With r2SCAN+D3(BJ)-ATM, we obtain for Sb replacing Zr in polar orthorhombic ZrO2 (substitution level 1/16) a total spin magnetic moment of the cell of 1 μB and a largest on-site spin moment of 0.191 μB.

With HLE17, we obtain for a neutral P interstitial in In5AlP6 (C2) (36-atom cell) a total spin magnetic moment of the cell of 1 μB and a largest on-site spin moment of 0.305 μB.

With LAK, we obtain for a neutral Sb monovacancy in ScSbO4 (C2/c, monoclinic) (24-atom host supercell) a total spin magnetic moment of the cell of 5 μB and a largest on-site spin moment of 1.107 μB.

Calculations on Ge substituting for N (site 2 of 2) in orthorhombic MgSiN2 (Pna21) (1 in 16) with mTASK yield a total spin magnetic moment of the cell of 0.994 μB and a largest on-site spin moment of 0.377 μB.

With r2SCAN, we obtain for Ni replacing N in pyrite-type GeN2 (substitution level 1/16) a total spin magnetic moment of the cell of 1 μB and a largest on-site spin moment of 0.413 μB.

With N12, we obtain for Zn substituting for Li (site 2 of 2) in Li2CoSnS4 (Pc) (1 in 8) a total spin magnetic moment of the cell of 11 μB and a largest on-site spin moment of 2.123 μB.

Calculations on Sr replacing Bi in α-BiFeO3 (substitution level 1/8) with r2SCAN yield a total spin magnetic moment of the cell of 1 μB and a largest on-site spin moment of 3.881 μB.

With TASK, we obtain for La replacing Sr (15-fold site) in Sr2GeO4 (Ama2, orthorhombic) (substitution level 1/8) a total spin magnetic moment of the cell of 1 μB and a largest on-site spin moment of 0.242 μB.

Calculations on Ga replacing Cu in a sheet of Cu2CrSe4 (substitution level 1/8) with PBEsol yield a total spin magnetic moment of the cell of 2 μB and a largest on-site spin moment of 1.086 μB.

Calculations on S replacing F (site 1 of 2) in Li5HF4 (R-3m, rhombohedral) (substitution level 1/16) with AM05 yield a total spin magnetic moment of the cell of 1 μB and a largest on-site spin moment of 0.542 μB.

Calculations on Cd replacing Al in LuAlO3 (Imma, orthorhombic) (substitution level 1/8) with r2SCAN yield a total spin magnetic moment of the cell of 1 μB and a largest on-site spin moment of 0.143 μB.

With PBEsol, we obtain for Hf replacing La in Rb3LaCl6 (R-3, rhombohedral) (substitution level 1/4) a total spin magnetic moment of the cell of 1 μB and a largest on-site spin moment of 0.513 μB.

With MS-PBEl, we obtain for Sb replacing Te in Sc2Se2Te (Immm, orthorhombic) (substitution level 1/9) a total spin magnetic moment of the cell of 1 μB and a largest on-site spin moment of 0.282 μB.

With r2SCAN, we obtain for As replacing O (next to 1 Ga and 1 Ta) in Ba4GaTaO8 (Cmmm, orthorhombic) (substitution level 1/24) a total spin magnetic moment of the cell of 1 μB and a largest on-site spin moment of 0.360 μB.

Calculations on a neutral F monovacancy (site 3 of 6) in a sheet of ZnBi2F12 (30-atom host supercell) with PBEsol (remark: doubtful) yield a total spin magnetic moment of the cell of 0.500 μB and a largest on-site spin moment of 0.098 μB.

With SCAN+rVV10, we obtain for a neutral O interstitial in VTiTaO6 (P42nm) (36-atom cell) a total spin magnetic moment of the cell of 6 μB and a largest on-site spin moment of 1.410 μB.

With PBEsol, we obtain for Si substituting for Te in NiAs-type MgTe (P63/mmc) (1 in 24) a total spin magnetic moment of the cell of 2 μB and a largest on-site spin moment of 0.663 μB.

Calculations on a neutral P monovacancy (site 1 of 3) in ordered InP0.375As0.625 (R3m, rhombohedral) (48-atom host supercell) with r2SCAN (remark: doubtful) yield a total spin magnetic moment of the cell of 0.337 μB and a largest on-site spin moment of 0.035 μB.

With PBEsol, we obtain for a neutral Co-on-Ta antisite (site 2 of 2) in Ta3NbCo12 (P-6m2) (48-atom cell) (remark: doubtful) a total spin magnetic moment of the cell of 3.787 μB.

With r2SCAN, we obtain for a neutral As monovacancy (site 3 of 3) in InAl6P4As3 (R3m, rhombohedral) (42-atom host supercell) a total spin magnetic moment of the cell of 1 μB and a largest on-site spin moment of 0.093 μB.

With r2SCAN+SOC, we obtain for Co substituting for Os in Li4OsH6 (R-3c) (1 in 4) a total spin magnetic moment of the cell of 0.996 μB, a largest on-site spin moment of 0.660 μB and a maximum absolute local orbital moment of 0.009 μB.

With PBEsol, we obtain for Sn replacing Ge in Li2VGeO5 (P4/nmm, tetragonal) (substitution level 1/4) a total spin magnetic moment of the cell of 4 μB and a largest on-site spin moment of 0.734 μB.

With PBEsol, we obtain for In replacing Ca (site 3 of 3) in Ca3Gd4O9 (R3, rhombohedral) (substitution level 1/6) (remark: doubtful) a total spin magnetic moment of the cell of 56.12 μB and a largest on-site spin moment of 6.845 μB.

With SCAN+rVV10, we obtain for Ge replacing As in Al3AsSb2 (I-4m2, tetragonal) (substitution level 1/9) (remark: doubtful) a total spin magnetic moment of the cell of 0.249 μB and a largest on-site spin moment of 0.035 μB.

With PBEsol, we obtain for Ru replacing Fe in Fe2AlGe (P4/mmm, tetragonal) (substitution level 1/16) (remark: doubtful) a total spin magnetic moment of the cell of 0.000 μB.

Calculations on neutral antisite Se on the Al sublattice in InAlSe3 (Cmc2_1, orthorhombic) (30-atom host supercell) with r2SCAN+D4 yield a total spin magnetic moment of the cell of 1 μB and a largest on-site spin moment of 0.318 μB.

With LDA, we obtain for neutral interstitial Cr in KCrC4H4O10 (C2/m, monoclinic) (40-atom host supercell) a total spin magnetic moment of the cell of 8 μB and a largest on-site spin moment of 3.495 μB.

With HSE06, we obtain for In replacing Sn (site 2 of 4) in ordered PbSn2Se2.5Te0.5 (P3m1, trigonal) (substitution level 1/12) (remark: doubtful) a total spin magnetic moment of the cell of 0.999 μB and a largest on-site spin moment of 0.023 μB.

Calculations on N replacing O (site 4 of 4) in Mg3Zn4O7 (Imm2, orthorhombic) (substitution level 1/14) with MS1 yield a total spin magnetic moment of the cell of 1 μB and a largest on-site spin moment of 0.527 μB.

Calculations on Rh substituting for Ca in CaF2 (Pnma) (1 in 8) with r2SCAN yield a total spin magnetic moment of the cell of 3 μB and a largest on-site spin moment of 2.375 μB.

Calculations on C replacing N (site 7 of 7) in Ga4Al3N7 (R3m, rhombohedral) (dopant: C, 14.3%) with r2SCAN+rVV10 (remark: doubtful) yield a total spin magnetic moment of the cell of 0.237 μB and a largest on-site spin moment of 0.115 μB.

Calculations on a neutral Ta vacancy in KLi6TaO6 (R-3m) (56-atom cell) with MS-PBEl yield a total spin magnetic moment of the cell of 5 μB and a largest on-site spin moment of 0.616 μB.